Compound & System & Method & Remark & Result \\
\hline
the reaction MoHCp(CO)3* → MoHCp(CO)2* + CO* on Mo(110) precovered with 11.4 H per nm² & 1.75 nm² cell & harmonic transition-state theory on rev-vdW-DF2 & this method missed its lab check on clean surfaces' barriers; it may split as it lands; the saddle has no imaginary mode on a rigid slab; DFT didn't follow the whole path; the saddle is mainly another motion than the bond's breaking; may be too fast, as any rise to the separated fragments isn't counted & log10 of the forward rate constant in s⁻¹ (200 °C) 12.3; log10 of the forward rate constant in s⁻¹ (300 °C) 12.4; log10 of the forward rate constant in s⁻¹ (400 °C) 12.5 \\
bond cleavage in Si₂H₆* to yield SiH₃SiH₂* and H* on Ru(0001) with an acetylacetonate adlayer of 2.5 ligands nm⁻² & 1.59 nm² cell, acac: acetylacetonate & harmonic transition-state theory on r2SCAN+rVV10//rev-vdW-DF2 & the same calculation in rev-vdW-DF2 missed its lab check on clean surfaces' barriers; an adsorbate has partly split; an adsorbed state may be short-lived; it may split as it lands & log10 of the forward rate constant in s⁻¹ (200 °C) 9.7; log10 of the forward rate constant in s⁻¹ (300 °C) 10.4; log10 of the forward rate constant in s⁻¹ (400 °C) 10.9 \\
surface reaction Ir(hfac)(CO)₂* -> Ir(hfac)(CO)* + CO* over the (211) facet of Ir precovered with 7.7 O per nm² & 1.82 nm² cell, hfac: hexafluoroacetylacetonate & harmonic transition-state theory on RPBE//rev-vdW-DF2 & the barrier may be far too high, as the path may not begin at the reactant's lowest pose; may be too fast, as any rise to the separated fragments isn't counted; the reactant is unbound in this method, so this means little & log10 of the forward rate constant in s⁻¹ (200 °C) 1.6; log10 of the forward rate constant in s⁻¹ (300 °C) 3.7; log10 of the forward rate constant in s⁻¹ (400 °C) 5.1 \\
the reaction BHF2* → BHF* + F* on Rh(100) & - & harmonic transition-state theory on rev-vdW-DF2 & this method missed its lab check on barriers; the path may rise further; only an estimate, as no saddle converged; further bonds break past the saddle & log10 of the forward rate constant in s⁻¹ (200 °C) 7.4; log10 of the forward rate constant in s⁻¹ (300 °C) 8.3; log10 of the forward rate constant in s⁻¹ (400 °C) 8.9; log10 of the reaction probability per collision from the gas (300 °C) -5.5 \\